Calculated properties

| Formula | Symmetry | System | Theory | Result |
|---|---|---|---|---|
| SnMoO4 | Pnma | - | r²SCAN | atomic volume 18 Å³ per atom |
| La2ScAlO6 | P21/c | (11-2) surface | r²SCAN | surface energy 1.3 J m⁻² |
| Ag2SnBr4 | I4/mmm | - | r2SCAN+rVV10 | atomic volume 28 Å³ per atom |
| MgNbO3 | P-1 | spin-unpolarized | r²SCAN | atomic volume 11 Å³ per atom |
| Sr4GeTe2 | I-42d | - | r2SCAN+rVV10 | heat of formation -1.4 eV atom⁻¹ |
| Ti2CN | R-3m | - | PBEsol | bulk modulus B0 286 GPa |
| SrYMgTaO6 | P21 | - | r2SCAN+U, scaled to measurement | r²SCAN+U emission energy Eem of Mn²⁺ 1.68 eV |
| Zn2SiO4 | R-3 | interstitial H | the study of a defect in HSE06 (with r2SCAN's lattice and size correction) | EC − ED (HSE06) 0.62 eV; HSE06 defect acceptor level above the VBM 4.21 eV; depth of the deepest CTL from the closest band edge (HSE06 hybrid functional) 0.62 eV; HSE06 defect formation energy of interstitial hydrogen in the +1 charge state (Fermi level at the VBM, H2 gas reservoir) -2.10 eV |
| LiZnGaAs2 | P-4m2 | - | r2SCAN+rVV10 | net spin moment 0.0 Bohr magnetons per atom |
| Cs5Y9CuAs3Se12 | P321 | - | r2SCAN+rVV10 | heat of formation -1.9 eV atom⁻¹ |
| Cu2GaAlTe4 | Pmn21 | hydrogen interstitial defect | r2SCAN+rVV10, against HSE06's band edges | donor level below the CBM 0.92 eV; defect acceptor level above the valence band edge 0.33 eV; energy separation between the deepest defect level and the nearest band edge 0.33 eV; formation energy of interstitial H⁺ with the Fermi level at the valence band maximum 1.59 eV |
| GdTi14Ge16TaO48 | R3 | - | r2SCAN+U+rVV10 | theoretical density 4.38 g/cm³; ΔE vs. competing phases 156 meV atom⁻¹ |
| Sc4Cu7Be | P-3m1 | - | r²SCAN | atomic volume 14 Å³ per atom |
| K4Nb9O16 | Fmm2 | - | r²SCAN | heat of formation -2.5 eV atom⁻¹ |
| ThCr2Si2-type SrPd2Sb2 | I4/mmm | (001) surface | RPBE | hydrogen adsorption energy calculated with the RPBE functional 0.13 eV; CO adsorption energy (RPBE) -0.49 eV; energy of adsorption of H minus that of CO using the Hammer–Hansen–Nørskov revised PBE (RPBE) functional 0.62 eV |
| CsZr4N5 | P-6m2 | - | r2SCAN+rVV10 | atomic volume 14 Å³ per atom |
| CmGa15As16 | I-43m | - | r²SCAN | shear elastic modulus 36 GPa; tensile modulus 92 GPa |
| Sr4Cu2MgTe2Se2F4 | P-4m2 | - | HSE06 | atomic volume 21 Å³ per atom |
| BaCaMg4N4 | P-3m1 | - | r²SCAN | calculated energy gap 1.2 eV |
| Mg4SbTe2I | I-42m | - | r2SCAN+rVV10 | theoretical density 3.63 g/cm³; ΔE vs. competing phases 78 meV atom⁻¹; cohesive energy Ec 2.89 eV atom⁻¹ |
| NbV3Re4 | I4/mmm | (102) facet | r²SCAN | surface energy 3.5 J m⁻² |
| Li2Y14SnSi15 | Pmm2 | (001) surface | r²SCAN | surface energy 0.3 J m⁻² |
| Mn3SnC | Pm-3m | (310) facet | r²SCAN | surface energy 1.5 J m⁻² |
| Ba7Sr16MgFe16N32 | Pm | - | r²SCAN | net spin moment 0.0 Bohr magnetons per atom |